Formula & Space group & expt. & Theory & Heat of formation [eV atom⁻¹] \\
\hline
monoclinic Si$_8$BC$_6$N & #11 & - & r2SCAN & -0.26 \\
chalcopyrite BeSiAs$_2$ & #122 & - & HSE06 & -0.29 \\
Li2ZrCl6 & P42/mnm & - & r²SCAN+rVV10 & -2.15 \\
triclinic MoO$_3$·H$_2$O & #2 & formation enthalpy -250 kcal/mol for H2MoO4, or -1.549 eV/atom (white, 298 K) & r2SCAN & -1.61 \\
orthorhombic HoPt & #62 & formation enthalpy -243.5 kJ/mol (298 K, high temperature calorimetry) & r2SCAN & -1.43 \\
monoclinic Ca$_9$Sc$_2$O$_{12}$ & #12 & - & HSE06 & -3.13 \\
elpasolite Cs2NaScBr6 & Fm-3m & - & r²SCAN+rVV10 & -2.04 \\
monoclinic MgMo$_3$F$_{20}$ & #12 & - & r²SCAN+U+rVV10 & -2.67 \\
tetragonal RbNa$_2$VO$_4$ & #121 & - & r2SCAN & -2.35 \\
rhombohedral ordered Ba$_{0.8}$Ca$_{0.2}$O & #166 & - & r²SCAN+rVV10 & -2.87 \\
monoclinic Na$_3$Mg$_2$SbO$_6$ & #12 & - & r2SCAN & -2.25 \\
tetragonal Sr$_2$AlO$_3$I & #129 & - & r²SCAN+rVV10 & -2.97 \\
triclinic Gd$_{16}$MnSi$_7$O$_{40}$ & #1 & - & r2SCAN & -3.50 \\
hexagonal Hf$_2$W$_2$AlC$_3$ & #194 & - & r2SCAN & -0.55 \\
Cs16Li16Co7O28(CO4) & P1 & - & r²SCAN+U & -1.63 \\
NdTaO4 & P21/c & - & r2SCAN & -3.49 \\